Simulation summary

DFT-r2SCAN predicts that the (010) surface plane of monoclinic InGaSe3 in Cc, #9 (11.9 Å film) has a surface energy per unit area of 0.35 J/m2.
DFT-HSE06 gives the (110) surface plane of tetragonal Ta5Mo4Pt in P4/mmm, #123 (6.8 Å film) (remark: doubtful: it includes the strain energy of another functional's geometry) a surface energy per unit area of 2.90 J/m2.
HISS predicts that the (001) surface plane of orthorhombic AgInBi in Immm, #71 (17.6 Å film) (remark: doubtful: it includes the strain energy of another functional's geometry) has a surface energy per unit area of 0.58 J/m2.
PET-OMAD-S (machine-learned potential) gives the (100) surface plane of orthorhombic Y2ScAu in Imm2, #44 (7.1 Å film) a surface energy per unit area of 1.16 J/m2.
PET-OMAD-S (machine-learned potential) predicts that the (100) surface plane of tetragonal CaPd4In2 in P42/mnm, #136 (7.8 Å film) has a surface energy per unit area of 1.16 J/m2.
DFT-PBEsol predicts that the (010) surface plane of orthorhombic CsTlCu2Cl4 in I222, #23 (7.9 Å film) has a surface energy per unit area of 0.08 J/m2.
DFT-r2SCAN predicts that the (101) surface plane of tetragonal Sc3Cu2Al in P4/mmm, #123 (9.2 Å film) has a surface energy per unit area of 1.74 J/m2.
DFT-r2SCAN gives the (110) surface plane of tetragonal Ru2CoCuAl2 in P4/mmm, #123 (8.2 Å film) a surface energy per unit area of 2.22 J/m2.
rMS-RPBEl gives the (110) surface plane of B2 iron monosilicide (5.8 Å film) (remark: doubtful: it includes the strain energy of another functional's geometry) a surface energy per unit area of 2.10 J/m2.
SevenNet-l3i5 (machine-learned potential) gives the (100) surface plane of tetragonal RbClF in I4/mmm, #139 (7.9 Å film) a surface energy per unit area of 0.30 J/m2.
DFT-r2SCAN gives the (110) surface plane of tetragonal NiCuZnAl in P4mm, #99 (6.1 Å film) a surface energy per unit area of 1.53 J/m2.
SOGGA gives the (100) surface plane of tetragonal ordered In0.6Ga0.4As0.4Sb0.6 in I-4m2, #119 (6.6 Å film) (remark: doubtful: it includes the strain energy of another functional's geometry) a surface energy per unit area of 0.55 J/m2.
DFT-PBEsol gives the (100) surface plane of tetragonal LuAgTe2 in P-421m, #113 (13.7 Å film) a surface energy per unit area of 0.52 J/m2.
r2SCAN+SOC gives the (101) surface of Ta5W in P4/mmm (12.4 Å film) (remark: doubtful: it includes the strain energy of another functional's geometry) a surface energy per unit area of 3.05 J/m2.
DFT-HSE06 predicts that the (110) surface plane of cubic MgAuIn in F-43m, #216 (6.8 Å film) (remark: doubtful: it includes the strain energy of another functional's geometry) has a surface energy per unit area of 0.84 J/m2.
r2SCAN+rVV10 gives the (101) surface plane of tetragonal CrPt5 in P4/mmm, #123 (10.6 Å film) (remark: doubtful: it includes the strain energy of another functional's geometry) a surface energy per unit area of 2.37 J/m2.